Mg4Pd2Sn3 (C2/m) | r²SCAN | reflectance (450 nm): 59 % | reflectance (550 nm): 58 % | reflectance (633 nm): 61 % | reflectance (650 nm): 62 %
Ti2Ni4Al3 (P-3m1) | r²SCAN | reflectance (450 nm): 50 % | reflectance (550 nm): 49 % | reflectance (633 nm): 48 % | reflectance (650 nm): 48 %
NbRuTe (R-3m) | r²SCAN+rVV10 | reflectance (450 nm): 48 % | reflectance (550 nm): 45 % | reflectance (633 nm): 44 % | reflectance (650 nm): 44 %
TbAgAs2 (Pnma) | r²SCAN | reflectance (450 nm): 47 % | reflectance (550 nm): 51 % | reflectance (633 nm): 48 % | reflectance (650 nm): 48 %
Ni6Zn5Sn (Cmmm) | r²SCAN | reflectance (450 nm): 37 % | reflectance (550 nm): 52 % | reflectance (633 nm): 61 % | reflectance (650 nm): 62 %
YMg11Rh (C2/m) | r²SCAN | reflectance (450 nm): 69 % | reflectance (550 nm): 65 % | reflectance (633 nm): 66 % | reflectance (650 nm): 67 %
Hf4GaBi (I422) | r²SCAN | reflectance (450 nm): 47 % | reflectance (550 nm): 45 % | reflectance (633 nm): 46 % | reflectance (650 nm): 47 %
CaNiCu (Imma) | r²SCAN | reflectance (450 nm): 56 % | reflectance (550 nm): 59 % | reflectance (633 nm): 63 % | reflectance (650 nm): 64 %